First-principles data

At the harmonic transition-state theory on RPBE//rev-vdW-DF2 level, the formation of CH3CH(CH3)O* and H* from CH3CH(CH3)OH* on the Rh(111) slab with Cp preadsorbed at a surface density of 1.9 nm⁻² (surface cell area 1.57 nm²) (remark: any barrier to entering the layer is left out; may be too fast, as any rise to the separated fragments isn't counted) shows a log10 of the reaction probability per collision from the gas (300 °C, if the layer doesn't block it) of -12.7.
At the r2SCAN level, rutile GeO2:Cl (P42/mnm) with Cl_O on 3.12% of O sites, 2.2×10²¹ cm⁻³ (periodic neutral impurities, r2SCAN lattice of the undoped host, spin-orbit coupling neglected) (remark: not checked against measurements) shows a Fermi level above the conduction band edge of 1.482 eV.
According to r2SCAN with a full core hole, an O atom (neighbours Ga at 1.83 Å (which has 5 O), In at 2.10 Å (6 O), In at 2.15 Å (5 O)) in amorphous InGaZnO4 cooled from the melt at 3 K/ps (pristine structure from quench run 7, 1 eV line broadening, absolute energy scale set by the measured peak of ZnO) (remark: not checked against measurements; a learned potential made the glass) has a peak cross-section of the O K-edge absorption (1st of 2 peaks) of 0.75 Mb and a peak cross-section of the O K-edge absorption (2nd of 2 peaks) of 0.90 Mb.
According to r2SCAN with HSE06 band edges, a Ru_i center in orthorhombic perovskite lead(II) zirconate (#55) (remark: a lower state may be missing; a charge may not be stable; a further charge may be stable) has a lowest stable charge of -4 e.
At the r2SCAN level, an O atom (bonded to 3 In and 1 Ga; 3.36 Å from the defect) at an O vacancy holding one H (charge -1; as H on metal; the missing O was bonded to 2 In and 1 Ga; nearest metals Ga at 1.6 Å, In at 1.6 Å, In at 2.8 Å, Ga at 3.2 Å and Zn at 3.5 Å) in amorphous In-Ga-Zn oxide (In:Ga:Zn = 2:1:2) (remark: not checked against measurements; a learned potential made the glass; it may ionize in a larger cell; metals trap two of the electrons, and in HSE06 such forms are almost never as stable as charge +1; without the cell's charged background, about 0.2 eV higher per unit of positive charge; with the core hole its sign may differ) shows an initial-state O 1s binding-energy shift (relative to its element's mean in the defect-free film) of -0.30 eV and an initial-state O 1s binding-energy shift (relative to the same atom without the defect) of -0.17 eV.
At the r2SCAN+rVV10 level, a free-standing (111) slab of polar orthorhombic (Pca21) ZrO2 with 6 cation layers (polarization along c, 1 OH⁻ added on the face P points toward and 1 H⁺ on the face it points away from, 2 Al replacing Zr with 1 O vacancy per 46 Å² cell, dopants in the first cation layer of the face P points toward) (remark: this method missed its lab check; includes a lasting rearrangement of the host) shows a segregation energy from the film's middle (negative if favorable) of -0.769 eV per Al.
According to LAK on r2SCAN geometries, an O atom (neighbours Ga at 1.88 Å (which has 4 O), Ga at 1.90 Å (3 O), Ga at 1.94 Å (4 O); 3.78 Å from the defect) at an O vacancy holding one H (charge 0; as H on metal; the missing O was bonded to 1 Ga and 3 Zn; nearest metals Zn at 1.8 Å, Zn at 2.0 Å, Ga at 2.2 Å, Zn at 2.5 Å and Zn at 3.2 Å) in amorphous In-Ga-Zn-O (In:Ga:Zn = 1:3:6) (remark: not checked against measurements; a learned potential made the glass; this form is never the stable one in HSE06) has an isotropic ¹⁷O hyperfine coupling of -149 MHz, a principal ¹⁷O hyperfine value (smallest in size) of -134 MHz, a principal ¹⁷O hyperfine value (middle in size) of -134 MHz and a principal ¹⁷O hyperfine value (largest in size) of -179 MHz.
At the RPBE//rev-vdW-DF2 level, the reaction SiH2Cl2* → SiH2Cl* + Cl* on Si-terminated PtSi(011) (axes b < a < c) precovered with 3.8 CH3 per nm² (surface cell area 1.58 nm²) (remark: the reactant is unbound in this method, so this means little) shows an activation barrier from the adsorbed reactant of 0.80 eV.
According to r2SCAN on HSE06 geometries, the (Zr_Si–S_O) defect complex in α-quartz silicon(IV) oxide (charge +3, spin 1/2, about C1 symmetry, nucleus: O with 1 Si at 1.66 Å and 1 Zr at 1.88 Å, 2.92 Å from the atom with the most spin) (remark: in a test radical the isotropic part was over 25% off the all-electron value) has an isotropic ¹⁷O hyperfine coupling a of -9.11 MHz and an axial ¹⁷O hyperfine coupling b (A∥ = a + 2b) of -2.84 MHz.
According to HSE06, the (H_i–S_Si) defect complex in diamond cubic elemental silicon (charge 0, spin 1/2, about C3v symmetry, nucleus: S with 3 Si at 2.33 to 2.34 Å, part of the defect, 2.33 Å from the atom with the most spin) (remark: the cell is far too small for this state) has a quadrupole coupling eQVzz/h of ³³S of 24.2 MHz, a field-gradient asymmetry η of 0.00, a net spin on the atom (in its Voronoi cell) of 0.043 electrons, a net s spin on the atom (in its PAW sphere) of 0.030 electrons, a net p spin on the atom (in its PAW sphere) of -0.003 electrons and a net d spin on the atom (in its PAW sphere) of 0.003 electrons.
According to DD-PBE0 on HSE06 geometries, the (F_O–Cl_O) defect complex in baddeleyite (zirconium(IV) oxide) (charge +1, spin 1/2, on the O site with 3 Zr at a mean 2.09 Å and the O site with 3 Zr at a mean 2.09 Å, about C1 symmetry, nucleus: O with 4 Zr at 2.11 to 2.29 Å, 2.11 Å from the atom with the most spin) has an isotropic ¹⁷O hyperfine coupling a of 1.35 MHz, an axial ¹⁷O hyperfine coupling b (A∥ = a + 2b) of -7.72 MHz, a quadrupole coupling eQVzz/h of ¹⁷O of -0.55 MHz and a net spin on the atom (in its Voronoi cell) of 0.077 electrons.
At the r2SCAN+rVV10 level, hexagonal Zn0.67Mg0.33O (layered, basal planes fixed flat) with 4.17% Li cation-site occupancy and a compensating O-site vacancy fraction of 2.08% (zero stress, one Zn30Mg16Li2O47 special quasirandom structure (SQS)) shows an effective coordination number of Zn of 4.6, a mean bond length of Zn of 2.032 Å, an effective coordination number of Mg of 4.7, a mean bond length of Mg of 2.025 Å, an effective coordination number of Li of 3.5 and a mean bond length of Li of 1.985 Å.